trigonal bismuth oxide in P-3m1
functional: PBEsol
theoretical energy band gap: 1.03 eV
expt.: Bi2O3 (P21/c): band gap 2.8 eV (approximate)

In2PBi in R3m, -2.4% uniaxial strain along [11-20]
functional: revTPSS
mean density of states in a window of roughly ±0.2 eV centred on EF: 0.153 states/eV per atom
mean magnitude of the group velocity on the Fermi surface: 4.099 10⁵ m/s

FeCo2Ni in P4/mmm
functional: EAM (force field)
Hill shear modulus: 57.16 GPa
E_Hill: 153.3 GPa
C11: 192.1 GPa
C12: 144.9 GPa
C13: 146.8 GPa
C33: 190.2 GPa

trigonal As2CaMg2 in P-3m1, -0.8% biaxial strain in the (0001) plane
functional: PBEsol
length of lattice vector a: 4.303 Å
lattice parameter c: 7.076 Å
density: 3.491 g/cm³
nearest-neighbor distance averaged over all atoms: 2.707 Å
shortest bond length from As to its first coordination sphere: 2.624 Å
longest As–neighbour distance in the first coordination sphere: 3.037 Å
expt.: unstrained As2CaMg2 (Al2CaSi2 type, P-3m1): a = 4.34, c = 7.13 Å (X-ray diffraction), density 3.4 g/cm³ (X-ray density)

tetragonal BN4Sc2Y in I4/mmm
functional: r2SCAN
formation energy from the elements: -1.14 eV per atom

Rb2TiF6 in P-3m1
functional: r2SCAN
theoretical energy band gap: 5.37 eV

cubic cesium cadmium fluoride in Pm-3m
functional: LDA
average volume per atom: 16.8 Å³/atom

BeCd4Se2Te3 in Cm, -1% uniaxial strain along [001]
functional: PET-OMAD-S+D3(BJ) (machine-learned potential)
elastic strain energy: 0.274 meV per atom
σ_uniaxial (tensile > 0): -0.296 GPa

rhombohedral HfO6Sn2Zr in R3m, at 6 GPa
functional: PBE
average volume per atom: 14.1 Å³/atom

tetragonal CGePbSn in P-4m2, -2.4% biaxial strain in the (001) plane, other dimensions held
functional: PBE
nearest-neighbor distance averaged over all atoms: 2.407 Å
shortest bond length from Sn to its first coordination sphere: 2.264 Å
longest Sn–neighbour distance in the first coordination sphere: 2.585 Å

monoclinic PtS4W in P2/m, at 1 GPa
functional: r2SCAN+rVV10
mean density of states in a window of roughly ±0.2 eV centred on EF: 0.427 states/eV per atom

WCrO6 in P4mm
functional: revTPSS
average volume per atom: 13.5 Å³/atom

AgSbBr4 in P3m1
functional: LDA
average volume per atom: 28.5 Å³/atom

CsCl-type MgPd in Pm-3m
functional: PBE
mean density of states in a window of roughly ±0.2 eV centred on EF: 0.442 states/eV per atom

trigonal As5K3O9 in P31m
functional: HSE06@PBE
theoretical energy band gap: 4.13 eV

cubic AuBiI6K2 in Fm-3m
functional: PBEsol
density: 4.981 g/cm³
nearest-neighbor distance averaged over all atoms: 3.156 Å
length of lattice vector a: 11.84 Å
average nearest-neighbor distance at the 6-coordinate Au site: 2.877 Å